Calculated properties

PBE+U gives Ba2VCrO5 in Cc a volume of 15 Å³/atom.